Simulation summary

According to optB88-vdW//rev-vdW-DF2, dissociation of adsorbed HCO into adsorbed CO and an adsorbed H atom on Al-terminated γ-TiAl(110) (remark: the same calculation in rev-vdW-DF2 missed its lab check) has a forward barrier Ea,fwd, referenced to the adsorbed reactant of 0.65 eV.